Q: What does PBE0-D3(BJ)/SMD//B3LYP-D4 give for Si–N bond cleavage by H2O, aided by H2PO4⁻(aq), in the Si(NHSiH3)3-NH2 cluster model of silicon nitride (3 further explicit waters, etchant at 1 mol/L, an alternative to the lowest path found, associative path) (remark: this method missed its lab check; ωB97M-V's Si-N barriers are far below those from measured etch rates)?
A: The Gibbs energy barrier at 25 °C (largest rise from the reactants or any minimum reached first) is 64.2 kJ/mol.

Task: estimate the r2SCAN meta-GGA result for a Zn atom (bonded to 4 O; 3.35 Å from the defect) at an O vacancy holding one H (charge +1; as H on metal; the missing O was bonded to 1 In, 1 Ga and 1 Zn; nearest metals Zn at 1.8 Å, Ga at 2.0 Å, In at 2.7 Å, Zn at 3.3 Å and Zn at 3.4 Å) in non-crystalline In–Ga–Zn oxide with [In]:[Ga]:[Zn] = 5:1:6 (remark: such values missed their lab check; a learned potential made the glass).
Answer: quadrupole coupling C_Q of ⁶⁷Zn 23.0 MHz and field-gradient asymmetry η 0.50

Q: What does r2SCAN+rVV10 give for the reaction Si-C + HCl → Si-Cl + H-C of one molecule with one Si-C bond in carbon-bridged OSG (SiCOH) with bridging CH2:O = 1:3 (model Si32C16O48H32) (at one 1.84 Å bond picked as typical, with the attacked Si bonded to 3 O and 1 C, and the leaving C to 2 H and 2 Si at angles of 105°, 106° and 132° to the bond) (remark: this method missed its lab check on reaction energies; the glass is a bond-switching model)?
A: The reaction energy (from the free gas and the empty glass, negative if favourable) is 0.47 eV.

Q: What does rev-vdW-DF2//r2SCAN+rVV10 give for the reaction O-[C4H12NSi]* + Hf(OiPr)4 → O-Hf(OiPr)3* + [C4H12NSi]OiPr (Hf(OiPr)4 = tetraisopropoxohafnium) at a full inhibitor layer of bis(dimethylamino)dimethylsilane (bound by SiMe2(NMe2)2 + H* → SiC4H12N* + C2H7N; 2.1 per nm²), less one molecule per cell, on amorphous SiO2 with 4.1 OH per nm² (1.45 nm² cell) (remark: not checked against measurements; an unconfirmed saddle; one patch of a glass that a learned potential made; the reference layer relaxed to a lower form; the slab has a lower form)?
A: The transition-state energy (relative to the separated reactants) is 0.67 eV.

Q: What does HSE06 ΔSCF give for a Ge atom (bonded to 2 Si at 2.33 to 2.37 Å and 2 Ge at 2.39 to 2.42 Å; 1.9 Å into the Si0.5Ge0.5 from the Si0.5Ge0.5/SiO2 interface at the channel's lower face) in a stack of HfO2/SiO2 dielectric stack on the (001) surface of Si0.5Ge0.5 constrained in plane to the Si lattice constant (remark: atoms' shifts narrowly missed their lab check; one small model of the interface; the alloy is an ordered stand-in)?
A: The core-level Ge 2p binding-energy shift (relative to the mean line inside the Si0.5Ge0.5) is -0.18 eV.

Task: estimate the r2SCAN+rVV10 result for a shorted capacitor of tetragonal (P4mm) PbTiO3 (001) between Pt(001) electrodes (17 cation planes thick, ending in TiO2, fcc Pt strained to fit the film, abrupt single-domain model, with Nb in place of all the outermost cations at its top interface, polarized toward the top interface, planes counted from the interface that the polarization points away from) (remark: not checked against measurements).
Answer: density of states at the Fermi level in cation plane 7 1.7e-06 per eV per cation, density of states at the Fermi level in cation plane 8 9.9e-07 per eV per cation, density of states at the Fermi level in cation plane 9 3.3e-07 per eV per cation, density of states at the Fermi level in cation plane 10 1.5e-06 per eV per cation, density of states at the Fermi level in cation plane 11 7.8e-06 per eV per cation and density of states at the Fermi level in cation plane 12 1.6e-05 per eV per cation

Q: What does r2SCAN on HSE06 geometries give for Co on Hf's site in monoclinic HfO2 (P21/c) (charge -2, spin 3/2, about C1 symmetry, nucleus: Hf with 7 O at 1.97 to 2.29 Å, 3.84 Å from the atom with the most spin)?
A: The net spin on the atom (in its Voronoi cell) is 0.005 electrons.

Q: What does TASK on r2SCAN+rVV10 geometries give for 2H-MoTe2 (P63/mmc) doped on the Mo site to Nb/(Nb + Mo) = 12.5% (1.6×10²¹ cm⁻³) (bulk layered crystal, periodic array of neutral dopants, at the undoped r2SCAN+rVV10 lattice, no spin-orbit coupling) (remark: not checked against measurements)?
A: The energy of the conduction valley at K relative to the band edge (undoped host) is 0.027 eV, the change on doping in the energy of the conduction valley at K relative to the band edge is 0.038 eV, the depth of the valence valley at K below the valence band edge (undoped host) is 0.038 eV and the change on doping in the depth of the valence valley at K below the valence band edge is -0.041 eV.